Task: estimate the r2SCAN result for a Ga atom (bonded to 4 O; 3.70 Å from the defect) at an O vacancy holding one H (charge +1; as H on metal; the missing O was bonded to 2 In and 1 Ga; nearest metals Ga at 1.8 Å, In at 2.2 Å, In at 3.0 Å, Ga at 3.7 Å and Ga at 3.7 Å) in amorphous InGaZnO₄ (a-InGaZnO₄) (remark: not checked against measurements; a learned potential made the glass; without the cell's charged background, about 0.2 eV higher per unit of positive charge; with the core hole its sign may differ).
Answer: initial-state Ga 1s binding-energy shift (relative to its element's mean in the defect-free film) -0.41 eV and initial-state Ga 1s binding-energy shift (relative to the same atom without the defect) 0.04 eV

Task: estimate the r²SCAN+rVV10 result for Si₂H₆(ads) on dehydrated amorphous SiO₂, 1.4 free OH per 100 Å², strained Si exposed (adsorbed without dissociation, 0.69/nm²) (remark: this method missed its lab check; one small patch, and a learned potential made the glass; the surface is metastable, as it has a lower form; at best metastable, as a reacted form is lower in r2SCAN+rVV10).
Answer: adsorption energy (negative if bound) -0.50 eV